Computed values

Compound & Space group & Method & Remark & Result & experimental value \\
\hline
RbAl(SO4)2 & P-3m1 & r2SCAN meta-GGA & has imaginary modes & optical dielectric constant 2.26; real part of the refractive index 1.50; birefringence magnitude 0.007; sub-gap reflectivity R 0.041; electronic polarizability 12.2 Å³ per formula unit; largest ω_LO among the polar modes 1315 cm⁻¹ & - \\
Cd2CaSb2 & P-3m1, No. 164 & HSE06 hybrid DFT & - & optical dielectric constant 12.5; real part of the refractive index 3.54; birefringence magnitude 0.085; sub-gap reflectivity R 0.313; electronic polarizability 26.9 Å³ per formula unit & - \\
Sc2MnCoO6 & P2_1/c, No. 14 & HSE06 hybrid DFT & - & optical dielectric constant 5.61; real part of the refractive index 2.37; birefringence magnitude 0.097; sub-gap reflectivity R 0.165; electronic polarizability 14.5 Å³ per formula unit & - \\
MnAl2O4 spinel & Fd-3m & HSE06 hybrid DFT & - & optical dielectric constant 3.25; real part of the refractive index 1.80; birefringence magnitude 0.000; sub-gap reflectivity R 0.082; electronic polarizability 7.07 Å³ per formula unit & refractive index 1.848 (spinel, at 589 nm) \\